Σ3 [11̄0] (110)/(114) asymmetric tilt boundary in fcc iridium / PBEsol + spin-orbit coupling + Landauer transport (remark: the same calculation in r2SCAN missed its lab check; may not be converged) / areal resistance 0.411 fΩ m² / mean electron reflection probability for incidence from the (110) grain 43.9 % / mean electron reflection probability for incidence from the (114) grain 44.6 % / Landauer conductance per unit area 1.079 ×10¹⁵ S/m²
Σ65 (810)[001] symmetric tilt grain boundary in fcc Cu / PBEsol + Landauer transport (remark: the same calculation in r2SCAN missed its lab check; a lower structure may exist; may depend on the cell's size) / areal resistance 0.0771 fΩ m² / mean electron reflectivity 7.96 % / Landauer conductance per unit area 1.033 ×10¹⁵ S/m²
Σ43 (761)[-111] symmetric tilt grain boundary in bcc W / r2SCAN + Landauer transport (remark: this method missed its lab check) / areal resistance 1.03 fΩ m² / mean electron reflectivity 45.6 % / Landauer conductance per unit area 0.4416 ×10¹⁵ S/m²
the Σ3 (77-5)/(-1 -1 11)[1-10] asymmetric tilt grain boundary in fcc Rh / r2SCAN + Landauer transport (remark: this method missed its lab check) / areal resistance 0.345 fΩ m² / mean electron reflection probability for incidence from the (775̄) grain 42.4 % / mean electron reflection probability for incidence from the (1̄ 1̄ 11) grain 46.1 % / Landauer conductance per unit area 1.283 ×10¹⁵ S/m²